Computed values

When Nb6SbAl (Pm-3) is calculated with r2SCAN+D3(BJ)+SOC, the D(E) averaged from about 0.2 eV below to about 0.2 eV above E_F is 1.261 states/eV per atom.